At the r2SCAN+rVV10 level, LaRu2Ge2 (space group I4/mmm) shows a volumetric mass density of 8.68 g/cm3, an energy above the convex hull of competing phases of -122 meV/atom, a cohesive energy per atom of 5.89 eV/atom and a density of states at the Fermi level of 0.38 per eV per atom.